First-principles data

Crystal & Case & Theory & Remark & Result \\
\hline
uncovered (0001) face of ruthenium & surface Ru atom (bonded to 9 Ru, and to Ti of the adsorbate; level with the adsorbate-free surface's top heavy atom; one of 2 alike) beside the adsorbed product of the step TiCl3* → TiCl2* + Cl* (earlier: TiCl4 dissociates at its bond to Cl), 0.99 nm⁻² coverage & RPBE ΔSCF on r2SCAN+rVV10 geometries & its lab check passed, but had no case like this; the product may have lower forms & core-level Ru 3d5/2 binding energy (from the Fermi level, calibrated to one measured line) 279.62 eV; core-level Ru 3d5/2 binding-energy shift (relative to the substrate's own line) -0.38 eV \\
bare RuAl(110) & surface Ru atom (bonded to 6 Al and 4 Ru, and to F of the adsorbate; level with the adsorbate-free surface's top heavy atom) beside reacted CF (split into C (on Al and Ru) and F (on Al and Ru)), coverage 1.00 per nm² & r2SCAN ΔSCF on r2SCAN+rVV10 geometries & its lab check passed, but had no case like this; its calibration, in a metal, may not carry over; other products may be lower & core-level Ru 3d5/2 binding energy (from the Fermi level, calibrated to one measured line) 278.51 eV \\